First-principles data

compound; case; theory; remark; result
Ir(CH₂CHCH₂)₂(CH₂CHCH)(ads) → Ir(CH₂CHCH₂)₂(ads) + CH₂CHCH(ads) on Ir(111); -; harmonic transition-state theory on rev-vdW-DF2; this method missed its lab check on barriers; "lg(k_fwd/s⁻¹) at 200 °C 9.1; lg(k_fwd/s⁻¹) at 300 °C 10.0; lg(k_fwd/s⁻¹) at 400 °C 10.6; log₁₀(k_−1/s⁻¹), reverse step, per site with θ = 1 for each reacting adsorbate, T = 300 °C 4.5"
the reaction Sc(cyclo[CCHCHCHCH])* → Sc* + cyclo[CCHCHCHCH]* on Al/Sc-terminated Al3Sc(111); -; harmonic transition-state theory on rev-vdW-DF2; "this method missed its lab check on barriers; the saddle has no imaginary mode on a rigid slab; the program warned about an electronic state; a much lower path may exist; DFT didn't follow the whole path"; "lg(k_fwd/s⁻¹) at 200 °C -6.0; lg(k_fwd/s⁻¹) at 300 °C -2.7; lg(k_fwd/s⁻¹) at 400 °C -0.4; log₁₀(k_−1/s⁻¹), reverse step, per site with θ = 1 for each reacting adsorbate, T = 300 °C 7.8"
the reaction Ru(acac)2* + H* → Ru(acac)* + Hacac* on Ru(0001); Hacac: acetylacetone (enol), acac: acetylacetonate; harmonic transition-state theory on r2SCAN+rVV10//rev-vdW-DF2; "the same calculation in rev-vdW-DF2 missed its lab check on barriers; the saddle is only one stage's, and another may be higher; DFT didn't follow the whole path"; "common logarithm of the rate constant of the forward reaction in s⁻¹ per site, at 200 °C and unit coverages -9.3; common logarithm of the rate constant of the forward reaction in s⁻¹ per site, at 300 °C and unit coverages -5.0; common logarithm of the rate constant of the forward reaction in s⁻¹ per site, at 400 °C and unit coverages -1.9; log₁₀(k_−1/s⁻¹), reverse step, per site with θ = 1 for each reacting adsorbate, T = 300 °C 2.3"
the reaction SiF3CH3* → CH3* + SiF3* on Si-terminated tetragonal MoSi2(112); -; harmonic transition-state theory on rev-vdW-DF2; this method missed its lab check on barriers; "lg(k_fwd/s⁻¹) at 200 °C -4.9; lg(k_fwd/s⁻¹) at 300 °C -2.0; lg(k_fwd/s⁻¹) at 400 °C 0.0; log₁₀(k_−1/s⁻¹), reverse step, per site with θ = 1 for each reacting adsorbate, T = 300 °C -8.7; log10 of the reaction probability per gas-surface collision at 300 °C -15.2"
the reaction TiCpCl* → Ti(Cp)* + Cl* on Si-terminated C54-TiSi2(111); -; harmonic transition-state theory on RPBE//rev-vdW-DF2; -; "lg(k_fwd/s⁻¹) at 200 °C 10.6; lg(k_fwd/s⁻¹) at 300 °C 11.0; lg(k_fwd/s⁻¹) at 400 °C 11.2; log₁₀(k_−1/s⁻¹), reverse step, per site with θ = 1 for each reacting adsorbate, T = 300 °C 7.8"
reaction Mo((CH3)3CN)2Cl2* + H* → Mo((CH3)3CN)2Cl* + HCl* on Mo(110); -; harmonic transition-state theory on optB88-vdW//rev-vdW-DF2; "the same calculation in rev-vdW-DF2 missed its lab check on barriers; probably too high; only an estimate, as no saddle converged"; "common logarithm of the rate constant of the forward reaction in s⁻¹ per site, at 200 °C and unit coverages -11.2; common logarithm of the rate constant of the forward reaction in s⁻¹ per site, at 300 °C and unit coverages -6.8; common logarithm of the rate constant of the forward reaction in s⁻¹ per site, at 400 °C and unit coverages -3.7; log₁₀(k_−1/s⁻¹), reverse step, per site with θ = 1 for each reacting adsorbate, T = 300 °C 12.0"
CCHCHCCHC* → CHCCHCHC* + C* on I-precovered Rh(111) (3.0 I/nm²); slab area 1.01 × 10⁻¹⁴ cm² per cell; harmonic transition-state theory on RPBE//rev-vdW-DF2; -; "lg(k_fwd/s⁻¹) at 200 °C -1.8; lg(k_fwd/s⁻¹) at 300 °C 0.8; lg(k_fwd/s⁻¹) at 400 °C 2.6; log₁₀(k_−1/s⁻¹), reverse step, per site with θ = 1 for each reacting adsorbate, T = 300 °C 0.9"
MoF₅* + SiI₃* → MoF₄* + SiFI₃* on Mo₃Si(110) (Si termination); -; harmonic transition-state theory on r2SCAN+rVV10//rev-vdW-DF2; the same calculation in rev-vdW-DF2 missed its lab check on barriers; "common logarithm of the rate constant of the forward reaction in s⁻¹ per site, at 200 °C and unit coverages -0.1; common logarithm of the rate constant of the forward reaction in s⁻¹ per site, at 300 °C and unit coverages 2.1; common logarithm of the rate constant of the forward reaction in s⁻¹ per site, at 400 °C and unit coverages 3.7"
step SiIN(C(CH₃)(NCH(CH₃)₂))(CH(CH₃)₂)(ad) → MeC(NiPr)2(ad) + SiI(ad) at the Ni-terminated (100) face of δ-phase Ni₂Si (axis convention b < a < c); iPr-amd: N,N'-diisopropylacetamidinate; harmonic transition-state theory on optB88-vdW//rev-vdW-DF2; "the same calculation in rev-vdW-DF2 missed its lab check on barriers; the surface itself rearranges; the barrier may be too low, as DFT didn't follow the whole path"; "lg(k_fwd/s⁻¹) at 200 °C 3.7; lg(k_fwd/s⁻¹) at 300 °C 5.2; lg(k_fwd/s⁻¹) at 400 °C 6.2"
the reaction Mo(NH2)Br3* → Mo(HBr)(NH)Br2* on Mo/N-terminated β-Mo2N(001); -; harmonic transition-state theory on rev-vdW-DF2; this method missed its lab check on barriers; "lg(k_fwd/s⁻¹) at 200 °C -15.0; lg(k_fwd/s⁻¹) at 300 °C -9.9; lg(k_fwd/s⁻¹) at 400 °C -6.4; lg(k_rev/s⁻¹) at 300 °C 8.4"
CH₃C(N)NCO(ads) → CH₃CN(ads) + NCO(ads) on Cu(111); -; harmonic transition-state theory on r2SCAN+rVV10//rev-vdW-DF2; the same calculation in rev-vdW-DF2 missed its lab check on barriers; "lg(k_fwd/s⁻¹) at 200 °C 8.1; lg(k_fwd/s⁻¹) at 300 °C 9.0; lg(k_fwd/s⁻¹) at 400 °C 9.7; log₁₀(k_−1/s⁻¹), reverse step, per site with θ = 1 for each reacting adsorbate, T = 300 °C 5.1"
*Al(C₂H₅)₂(CH₃O) → *Al(C₂H₅)₂ + *CH₃O on the Al-terminated (110) facet of Al₃Ta; -; harmonic transition-state theory on r2SCAN+rVV10//rev-vdW-DF2; the same calculation in rev-vdW-DF2 missed its lab check on barriers; "lg(k_fwd/s⁻¹) at 200 °C 6.9; lg(k_fwd/s⁻¹) at 300 °C 8.3; lg(k_fwd/s⁻¹) at 400 °C 9.0; log₁₀(k_−1/s⁻¹), reverse step, per site with θ = 1 for each reacting adsorbate, T = 300 °C 13.1; log10 of the reaction probability per gas-surface collision at 300 °C 0.0"
surface step SiI* + H* → HI* + Si* over Co/Si-terminated CoSi(100); -; harmonic transition-state theory on r2SCAN+rVV10//rev-vdW-DF2; "the same calculation in rev-vdW-DF2 missed its lab check on barriers; the saddle is mainly another motion than the bond's breaking; the slab's lower magnetic state isn't used"; "common logarithm of the rate constant of the forward reaction in s⁻¹ per site, at 200 °C and unit coverages 0.4; common logarithm of the rate constant of the forward reaction in s⁻¹ per site, at 300 °C and unit coverages 2.9; common logarithm of the rate constant of the forward reaction in s⁻¹ per site, at 400 °C and unit coverages 4.5; log₁₀(k_−1/s⁻¹), reverse step, per site with θ = 1 for each reacting adsorbate, T = 300 °C 13.1"
surface reaction CH₃CH₂CH₂_ads → CH₃CHCH₂_ads + H_ads on NiAl(110), Al/Ni termination; -; harmonic transition-state theory on RPBE//rev-vdW-DF2; -; "lg(k_fwd/s⁻¹) at 200 °C 6.0; lg(k_fwd/s⁻¹) at 300 °C 7.2; lg(k_fwd/s⁻¹) at 400 °C 8.0; log₁₀(k_−1/s⁻¹), reverse step, per site with θ = 1 for each reacting adsorbate, T = 300 °C 8.4"
Al(N(CH₃)₂)Cl₂* → AlCl₂* + N(CH₃)₂* on the Al-terminated Al₃Ti(110) surface; -; harmonic transition-state theory on rev-vdW-DF2; this method missed its lab check on barriers; "lg(k_fwd/s⁻¹) at 200 °C 4.0; lg(k_fwd/s⁻¹) at 300 °C 5.7; lg(k_fwd/s⁻¹) at 400 °C 6.9; log₁₀(k_−1/s⁻¹), reverse step, per site with θ = 1 for each reacting adsorbate, T = 300 °C 7.7; log10 of the reaction probability per gas-surface collision at 300 °C 0.0"
cyclo[CH₂CH₂CH₂CH₂CH₂]* → cyclo[CH₂CH₂CH₂CH₂CH]* + H* on Al/Rh-terminated RhAl(110); -; harmonic transition-state theory on optB88-vdW//rev-vdW-DF2; the same calculation in rev-vdW-DF2 missed its lab check on barriers; "lg(k_fwd/s⁻¹) at 200 °C 3.6; lg(k_fwd/s⁻¹) at 300 °C 5.2; lg(k_fwd/s⁻¹) at 400 °C 6.4; log₁₀(k_−1/s⁻¹), reverse step, per site with θ = 1 for each reacting adsorbate, T = 300 °C 9.3; log10 of the reaction probability per gas-surface collision at 300 °C -5.5"
surface reaction CH₃C(CH)CH₂_ads → CH₂C(CH)CH₂_ads + H_ads on IrAl(110), Al/Ir termination; -; harmonic transition-state theory on optB88-vdW//rev-vdW-DF2; the same calculation in rev-vdW-DF2 missed its lab check on barriers; "lg(k_fwd/s⁻¹) at 200 °C 4.1; lg(k_fwd/s⁻¹) at 300 °C 5.5; lg(k_fwd/s⁻¹) at 400 °C 6.6; log₁₀(k_−1/s⁻¹), reverse step, per site with θ = 1 for each reacting adsorbate, T = 300 °C 8.4"
reaction Ti(C₂H₅)Cl₃* + H* → TiCl₃* + C₂H₆* on Al-terminated γ-TiAl(110); -; harmonic transition-state theory on rev-vdW-DF2; "this method missed its lab check on barriers; a much lower path may exist"; "common logarithm of the rate constant of the forward reaction in s⁻¹ per site, at 200 °C and unit coverages -0.4; common logarithm of the rate constant of the forward reaction in s⁻¹ per site, at 300 °C and unit coverages 2.0; common logarithm of the rate constant of the forward reaction in s⁻¹ per site, at 400 °C and unit coverages 3.8; log₁₀(k_−1/s⁻¹), reverse step, per site with θ = 1 for each reacting adsorbate, T = 300 °C 1.8"